Within optB88-vdW, a (100)-oriented SrAg2Zn2 surface (P4/nmm) (8.9 Å thick) is found to have a workfunction of 3.65 eV.
a (11-20)-oriented CoNi3Cu2 surface (P3m1) (7.4 Å thick) was studied in r2SCAN+rVV10, where its workfunction equals 4.37 eV.
Within vdW-DF2, a (10-10)-oriented Ti6Pb2O surface (P-3m1) (15.4 Å thick) is found to have a workfunction of 4.32 eV.
Within N12, the (100) surface of Co6Pd (I4/mmm) (6.3 Å film) is found to have a workfunction of 4.16 eV.
Within BEEF-vdW, a (110)-oriented MnFe3Ni2 surface (P4mm) (8.0 Å thick) is found to have a workfunction of 4.79 eV.
a (100)-oriented LaNi2BiAs surface (P4/nmm) (8.8 Å thick) was studied in DFT (LDA) (remark: doubtful: the cells may differ in a second way, such as a distortion that only some of them made, so their differences needn't come from the stated change), where its workfunction equals 4.14 eV.
Within r2SCAN+D3(BJ)-ATM, a (11-20)-oriented InTeS2 surface (R-3m) (3.8 Å thick) (remark: doubtful) is found to have a workfunction of 5.42 eV.
Within rev-vdW-DF2, a (010) film of Hf2Co2Zn (about 10 Å thick (on the ordered crystal's own axes)) is found to have a workfunction of 4.38 eV.
The (11-20) surface of Sc2AsSe (R-3m) (3.8 Å film) was studied in r2SCAN+SOC, where its workfunction equals 3.34 eV.
Within DFT (r2SCAN), the (001) surface of Zr2Zn3 (Cmcm) (6.3 Å film) is found to have a workfunction of 4.14 eV.
Within hybrid DFT (HSE06), a (0001) thin film of BaMo3Te3 (thickness t ≈ 11 Å) (remark: doubtful: this k-mesh is coarse for a metal) is found to have a workfunction of 3.23 eV.
a (010)-oriented FrCuAs surface (C2/m) (8.3 Å thick) was studied in DFT (r2SCAN), where its workfunction equals 3.81 eV.
The (11-20) surface of YRhAl4Ge2 (R-3m) (8.2 Å film) was studied in DFT-PBEsol, where its workfunction equals 4.08 eV.
A Br-for-S substitution (next to 2 Te and 1 Zr) in a sheet of ZrTeS4 (site fraction 1/48) was studied in DFT (LDA) (remark: doubtful: the cells may differ in a second way, such as a distortion that only some of them made, so their differences needn't come from the stated change), where its workfunction equals 5.04 eV.
a (110)-oriented Ta4NbMo5 surface (P4/mmm) (4.5 Å thick) was studied in hybrid DFT (HSE06), where its workfunction equals 4.59 eV.
a (010)-oriented Y3Au2Ge4 surface (C2/m) (8.7 Å thick) was studied in DFT (LDA), where its workfunction equals 3.75 eV.
Within r2SCAN+SOC, a (110)-oriented AuZn4Ga surface (P4/mmm) (7.3 Å thick) is found to have a workfunction of 4.44 eV.
Within DFT (LDA), a (100)-oriented PtAu surface (Cmmm) (6.9 Å thick) is found to have a workfunction of 5.16 eV.
a (10-10)-oriented NbMnAs surface (P-62m) (11.1 Å thick) was studied in DFT (r2SCAN) (remark: not the ground state; doubtful), where its workfunction equals 4.06 eV.
Within r2SCAN+D3(BJ)+SOC, the (001) surface of Ca2In2Bi3 (C2/m) (10.5 Å film) is found to have a workfunction of 4.09 eV.
Within vdW-DF3-opt1, a sheet of TiSbSe4 is found to have a workfunction of 5.70 eV.
The (11-20) surface of Fe2CoNi4 (R3m) (3.7 Å film) was studied in DFT (r2SCAN), where its workfunction equals 4.10 eV.
a (010)-oriented NaNiO2 surface (Pmmn) (11.3 Å thick) was studied in DFT (LDA), where its workfunction equals 4.26 eV.
a (110)-oriented La2AlSi surface (P21/m) (10.0 Å thick) was studied in TM, where its workfunction equals 2.75 eV.